First-principles data

C6H12N2O8S3Zn (space group P2_1, No. 4) / r2SCAN+rVV10 / conduction-band effective mass 8.30 mₑ
Rb2TcCl5F (space group I4mm, No. 107) / r2SCAN+rVV10 / conduction-band effective mass 28.00 mₑ
NaAgAl2S4 (space group I-42m, No. 121) / r²SCAN / conduction-band effective mass 0.30 mₑ
K6CoS4 (space group P63mc) / r2SCAN+rVV10 / conduction-band effective mass 2.10 mₑ
C16H15AgN4O3S (space group P-1, No. 2) / r2SCAN+rVV10 / conduction-band effective mass 2.60 mₑ
Rb2US2Br2 (space group I4/mmm) / r2SCAN+rVV10 / conduction-band effective mass 5.00 mₑ
Li4ZnTeO6 (space group C2) / r²SCAN / conduction-band effective mass 0.59 mₑ
Ba4Bi2O (space group P2_1/m, No. 11) / r2SCAN+rVV10 / conduction-band effective mass 0.28 mₑ